| Compound | Symmetry | System | Method | Remark | Result |
|---|---|---|---|---|---|
| amorphous InGaZnO_x (In/Ga/Zn molar ratio 4/1/1) | - | In atom (bonded to 6 O; 3.87 Å from the defect) at an O vacancy holding one H (charge -1; as H on metal; the missing O was bonded to 4 In; nearest metals In at 1.8 Å, In at 2.1 Å, In at 2.5 Å, In at 2.5 Å and Ga at 3.4 Å) | r²SCAN | not checked against measurements; a learned potential made the glass; it may ionize in a larger cell; metals trap two of the electrons, and in HSE06 such forms are almost never as stable as charge +1; without the cell's charged background, about 0.2 eV higher per unit of positive charge; with the core hole its sign may differ | In 1s binding energy shift without final-state effects, relative to the In average in the defect-free film -0.14 eV; ΔE_B(In 1s, initial state) with respect to the same site in the defect-free cell -0.01 eV |
| Al2SbAs | P-4m2 | interstitial Ti, an ordered alloy | r2SCAN+rVV10 with HSE06 band edges | a lower state may be missing | zero-phonon line (ZPL) for electron capture at q = +2 0.87 eV; Franck-Condon shift d_FC for capture of an electron by a center of charge +2 0.10 eV; FWHM at room temperature of the luminescence from electron capture by a centre of charge +2 0.17 eV |
| adsorbate-free Cu(111) | - | N atom (bonded to 2 C and Ge, and to Cu of the surface) of intact adsorbed Ge(NMe2)4, θ = 1.14 nm⁻² | RPBE ΔSCF on r2SCAN+rVV10 geometries | its lab check passed, but had no case like this; the hole is probably overscreened in this small cell | N 1s BE (vs. E_F, one-point calibration to experiment) 399.39 eV |
| hydroxylated α-Al2O3(0001) surface with 15.3 bridging OH groups per nm² | - | C atom (bonded to 2 H, N and C) of intact adsorbed AlH3(NEtMe2), θ = 0.73 nm⁻² | PBEsol ΔSCF on r2SCAN+rVV10 geometries | its lab check passed, but had no case like this | C 1s binding energy (referenced to the vacuum level of the adsorbate-free surface, calibrated to one measured line) 290.90 eV |
| bixbyite indium(III) oxide | Ia-3, No. 206 | point defect Mo_In, charge +2, spin 1/2, on the In site with 6 O at a mean 2.19 Å, about C2 symmetry, nucleus: Mo with 6 O at 1.87 to 2.19 Å, part of the defect and with the most spin | r2SCAN on HSE06 geometries | - | Voronoi spin population of the atom 0.794 electrons |
| hydroxylated monoclinic HfO2(-111) surface (2.3 terminal OH/nm², 2.3 bridging OH/nm²) | - | O atom (bonded to S; accepting an H bond from O) of intact adsorbed SOCl2, θ = 0.76 nm⁻² | r2SCAN ΔSCF on r2SCAN+rVV10 geometries | its lab check passed, but had no case like this; partly dissociated, with a bond stretched by over 18%; at best metastable, as a reacted form is lower | O 1s binding energy (referenced to the vacuum level of the adsorbate-free surface, calibrated to one measured line) 536.75 eV; O 1s BE shift from the substrate signal 1.55 eV; initial-state O 1s chemical shift referenced to the substrate signal 0.93 eV; O 1s XPS shift due to final-state effects, measured from the substrate's own peak 0.62 eV |
| bare Rh(111) substrate | - | ordered monolayer of the sulfonic acid C6H6O3S (R-SO3H → RSO3* + ½ H2, R = phenyl), 2-molecule cell, 4.6 molecules/nm² | BEEF-vdW on rev-vdW-DF2 geometries | this kind of calculation missed its lab check; such changes were mostly too negative | ΔΦ -2.56 eV |
| a single Na adatom on bare GaN(10-10) | - | - | transition-state theory on rev-vdW-DF2 | the same calculation in r2SCAN+rVV10 missed its lab check on barriers; the prefactor is assumed, and may be tenfold off | adatom hop rate per path along the easy diffusion direction at 25 °C 7.3e+10 s⁻¹; adatom hop rate per path along the easy diffusion direction at 100 °C 2.2e+11 s⁻¹ |
| gaseous TeF4 | - | name: tellurium tetrafluoride | binary-encounter-Bethe (BEB) theory on G0W0 levels//ωB97X-D3(BJ) | not checked against measurements | position of the maximum in the electron ionisation cross-section 108 eV |
| ruthenium metal (Ru) | P63/mmc, No. 194 | defect pair of silicon and off-center fluorine, each replacing one ruthenium atom,, periodic simulation cell of 96 sites | RPBE on rescaled r2SCAN geometries | the same calculation in r2SCAN missed its lab check on indium's pairs in Cu and Ag; may include binding to the vacancy beside F; the interaction reaches far, so further shells and periodic images may matter | binding energy E_b in the most energetically favorable arrangement identified (positive values indicate attraction) 0.445 eV |
| Ta-terminated (0001) face of θ-TaN | - | ordered monolayer of the thiol C12H26S (R-SH → RS* + ½ H2, R = dodecyl), 1-molecule cell, 4.48 molecules/nm² | BEEF-vdW on rev-vdW-DF2 geometries | not checked against measurements | WF of the uncoated surface 5.26 eV |
| Si dangling bond with one O and two C back-bonds close to the interface between a SiO2 overlayer and 3C-SiC(001) | - | 0.8 Å into the 3C-SiC from interface 1, total charge 0, reaction: Si• + H2O → Si-OH + H | r²SCAN | one path at one site in one model; the bonds that change differ from those named; the products have a lower arrangement; not checked against measurements | final-state energy relative to the isolated neutral dangling bond and gas-phase H2O 1.38 eV |
| the gas-phase dissociative electron attachment e⁻ + YEt2(OH) → YEt(OH) + C2H5⁻ | - | - | CCSD(T)//ωB97X-D3(BJ) | not checked against measurements | thermochemical threshold E_th(0 K) 2.95 eV |
| Zn2SnO4 (P4122) with Ce on 12.5% of the Zn sites (3.1×10²¹ cm⁻³) | - | periodic array of neutral dopants, site beside 4 O, at the undoped r2SCAN lattice, no spin-orbit coupling | TASK on r2SCAN geometries | not checked against measurements | ΔE on doping, lowest split VBM level (minority spin) -0.400 eV; minority-spin spectral weight of the lowest level of the split valence band edge 18 %; ΔE_VBM (doped − undoped, 2nd-lowest sublevel, minority spin) -0.290 eV; 2nd-lowest E_v sublevel spectral weight (minority spin) 14 %; minority-spin ΔE of the third-lowest split VBM level relative to the undoped VBM -0.225 eV; spectral weight of the third-lowest split valence-band-edge level in the minority-spin channel 8 % |
| gaseous Ti(OMe)4(SMe2) | - | name: (dimethyl sulfide)tetramethoxotitanium | ωB97X-D3(BJ) | - | shortest center-to-ligand Ti-O distance 1.805 Å; largest Ti–O separation between centre and ligand 1.834 Å; Ti–S interatomic distance 2.742 Å; smallest oxygen–titanium–oxygen angle 99 °; largest O–Ti–O bond angle 121 °; θ_min(O–Ti–S) 79 ° |
| amorphous InGaZnO_x (In/Ga/Zn molar ratio 2/3/1) | - | O atom (neighbours Ga at 1.86 Å (which has 4 O), In at 2.13 Å (5 O), In at 2.14 Å (6 O); 3.25 Å from the defect) at an O vacancy (charge +2; the missing O was bonded to 2 In and 1 Ga; nearest metals In at 2.1 Å, In at 2.4 Å, Ga at 2.8 Å, Ga at 3.1 Å and Zn at 3.3 Å) | r²SCAN | such values missed their lab check; a learned potential made the glass; includes a lasting rearrangement of the glass | ¹⁷O NMR quadrupolar coupling parameter C_Q 5.19 MHz; quadrupolar asymmetry parameter η_Q 0.76 |
| wurtzite aluminum nitride | - | Si_Al-V_N associate, charge -1, spin 1/2, about Cs symmetry, nucleus: Si with 3 N at 1.83 to 1.87 Å, part of the defect, 2.78 Å from the atom with the most spin | r2SCAN on HSE06 geometries | - | Voronoi spin population of the atom 0.081 electrons |
| TiAlN2 | I41/amd, No. 141 | vacancy-assisted Cd migration, ordered compound, not a random alloy, X_N–V_N pair (X = migrating atom) | r²SCAN | not checked against measurements | solute–vacancy binding enthalpy at 0 K (positive when the pair is bound) 1.54 eV |
| Mo(110)-(2×1) with 0.5 ML of O in threefold hollow sites | - | surface Mo atom (bonded to 2 O and 10 Mo, and to O of the adsorbate; 1.0 Å below the adsorbate-free surface's top heavy atom) beside reacted Hf(OtBu)4 (split into C12H27HfO3 (on O) and C4H9O (on Mo)), θ = 0.55 nm⁻² | r2SCAN on r2SCAN+rVV10 geometries | other products may be lower | initial-state Bader charge of Mo (no core hole) 0.89 e; Bader charge on Mo in the core-hole state, including the charge of the hole 0.42 e |
| BN | F-43m | Br on N's site, with the pure elements as reservoirs | HSE06 | not checked against measurements | formation energy E_f of the defect with charge -2 for a Fermi level at the top of the valence band 27.41 eV |
| single Na adatom on Si(100)-(2×1):Cl (1 Cl per Si dimer atom) | - | - | transition-state theory on PBEsol with r2SCAN+rVV10's prefactor | the same calculation in r2SCAN+rVV10 missed its lab check on barriers | adatom hop rate per path along the easy diffusion direction at 25 °C 280 s⁻¹; adatom hop rate per path along the easy diffusion direction at 100 °C 26000 s⁻¹; adatom hop rate per path along the easy diffusion direction at 250 °C 4.5e+06 s⁻¹; adatom hop rate per path along the easy diffusion direction at 400 °C 7.9e+07 s⁻¹ |
| hafnium mononitride (HfN) | Fm-3m, No. 225 | unsupported 1.12-nm-thick nanosheet with (110) faces, made, number of atomic layers: 7, T: 300 K, transport axis: [1-10] | RPBE on rescaled r2SCAN geometries | not checked against measurements | ballistic conductance per unit width 11.7 G₀/nm; ballistic conductance per unit cross-sectional area 0.802 ×10¹⁵ S/m²; ballistic conductance per unit area normalised by its bulk value 0.709; CRTA conductivity divided by the bulk value at identical τ 0.440; relative contribution of the majority spin channel to the total ballistic conductance 58 % |
| gas-phase proton-transfer reaction Si(CH3)4 + PH3 → CH3Si(CH3)2PH2 + CH4 | - | - | transition-state theory with Eckart tunneling on ωB97M-V//ωB97X-D3(BJ) | this method missed its lab check on rates | log10(k_∞/k_coll) at 100 °C -44.3; log10(k_∞/k_coll) at 200 °C -35.8; log10(k_∞/k_coll) at 300 °C -30.2; log10(k_∞/k_coll) at 400 °C -26.2 |
| amorphous InGaZnO_x (In/Ga/Zn molar ratio 3/2/1) | - | In atom (bonded to 6 O at 2.07 to 2.29 Å) (the higher in coupling of 2 such), defect-free, melt-quenched sample 5 | r²SCAN | such values missed their lab check, which had only other elements; a learned potential made the glass | ¹¹⁵In C_Q -222 MHz; quadrupolar asymmetry parameter η_Q 0.23 |
| a Si dangling bond (backed by three Si) near the interface of HfSiO4 on Si(001) | - | 0.5 Å into the Si from interface 2, the lower (001) face of Si against HfSiO4, total charge 0, reaction: Si• + HCl → Si-Cl + H | HSE06 | one path at one site in one model; the released atom ends up bonded, not free; not checked against measurements | energy change of the reaction (products minus reactants) -1.32 eV |
| overlayer of Al2O3 on (001)-oriented In0.5Ga0.5As terminated by arsenic atoms | - | Al atom (bonded to 3 O at 1.82 to 1.90 Å and 2 Al at 2.66 to 2.83 Å; 1.2 Å from the defect's centre; 3.7 Å into the amorphous Al2O3 from the interface) at an O vacancy (charge 0; 2.8 Å into the amorphous Al2O3 from the interface) in a stack | r2SCAN ΔSCF on HSE06 geometries | atoms' shifts narrowly missed their lab check; one small model of the interface; the alloy is an ordered stand-in; a final state kept from drawing electrons into an empty level; the frozen core made Al's shifts 12% off in test molecules; not converged with the cell's size | Al 2p core-level shift with respect to the mean binding energy in the interior of a-Al2O3 without the defect -0.61 eV |
| monoclinic gallium(III) oxide | - | Fe_Ga-Zn_Ga associate, charge 0, spin 2, on the Ga site with 4 O at a mean 1.84 Å and the Ga site with 6 O at a mean 2.00 Å, about C1 symmetry, nucleus: O with 2 Ga at 1.85 to 1.86 Å and 1 Fe at 1.92 Å, 1.92 Å from the atom with the most spin | PBEsol on HSE06 geometries | - | ¹⁷O isotropic hyperfine coupling constant -14.0 MHz; A_dip(¹⁷O) (A∥ = A_iso + 2A_dip) 2.01 MHz; ¹⁷O NQCC 5.92 MHz; Voronoi spin population of the atom 0.114 electrons |
| zinc-blende SiGe | - | P_Ge-O_i associate, an ordered alloy, charge 0, spin 1/2, about Cs symmetry, nucleus: P with 1 O at 1.59 Å and 3 Si at 2.31 to 2.32 Å, part of the defect and with the most spin | HSE06 | this charge is never the stable one; probably depends on the cell's size; sensitive to the k-mesh | Voronoi spin population of the atom 0.116 electrons; integrated s spin density inside the atomic PAW sphere 0.016 electrons; p-orbital spin population in the atom's PAW sphere 0.028 electrons; d-projected spin magnetization within the atom's PAW sphere 0.012 electrons |
| gaseous Hf(NMe2)3(NSi2H6) | - | name: tris(dimethylamido)(disilylamido)hafnium | B2GP-PLYP-D3(BJ)//ωB97X-D3(BJ) | not checked against measurements | vertical IE 7.92 eV; adiabatic ionization energy (rearranged cation) 7.11 eV |
| Ga-Zn-O in the amorphous phase (Ga:Zn at. ratio 2:1) | - | O atom (bonded to 3 Ga; 1.93 Å from the defect) at interstitial H (charge +1; as a hydroxyl; nearest metals Zn at 2.3 Å, Ga at 2.4 Å, Ga at 2.9 Å, Zn at 3.0 Å and Ga at 3.1 Å) | LAK on r2SCAN geometries | such values missed their lab check; a learned potential made the glass; includes a lasting rearrangement of the glass | ¹⁷O NMR quadrupolar coupling parameter C_Q 3.95 MHz |
| amorphous InGaZnO_x (In/Ga/Zn molar ratio 2/2/1) | - | hydroxyl's O at interstitial H (charge +1) | LAK with a full core hole on r2SCAN geometries | such values missed their lab check; a learned potential made the glass; some sites include a lasting rearrangement of the glass | shift in the centre of gravity of the O K-edge absorption with respect to the same atom in the absence of the defect, mean across the 3 sites with 2 In and 1 Ga bonded neighbours 0.82 eV; shift in the centre of gravity of the O K-edge absorption with respect to the same atom in the absence of the defect, mean across the 4 sites with 2 In and 1 Zn bonded neighbours 0.98 eV; mean change in the first moment of the O K-edge absorption spectrum of each atom on introducing the defect, over the 4 O atoms bonded to 3 In 1.07 eV; shift in the centre of gravity of the O K-edge absorption with respect to the same atom in the absence of the defect, mean across the 5 sites with 1 In and 1 Ga bonded neighbours 1.10 eV; shift of the O K-edge absorption centroid relative to the same atom without the defect, mean over the 4 sites bonded to 1 In, 1 Ga and 1 Zn 0.82 eV; shift in the centre of gravity of the O K-edge absorption with respect to the same atom in the absence of the defect, mean across the 3 sites with 1 In and 1 Zn bonded neighbours 0.87 eV |
| niobium arsenide (NbAs) | I41md, No. 109 | unsupported 1.73-nm-thick nanosheet with (100) faces, made, 10-layer slab at 300 K, current in the [010] direction, from site projections within atomic spheres | r²SCAN | magnetic here, unlike the bulk, perhaps spuriously; functionals differ widely on its moments | proportion of the total ballistic conductance G_bal on the Nb and As atoms of plane 1 from the top 19.3 %; proportion of the total ballistic conductance G_bal on the Nb and As atoms of plane 2 from the top 10.2 %; proportion of the total ballistic conductance G_bal on the Nb and As atoms of plane 3 from the top 8.9 %; proportion of the total ballistic conductance G_bal on the Nb and As atoms of plane 4 from the top 5.6 %; proportion of the total ballistic conductance G_bal on the Nb and As atoms of plane 5 from the top 6.0 %; proportion of the total ballistic conductance G_bal on the Nb and As atoms of plane 6 from the top 6.0 % |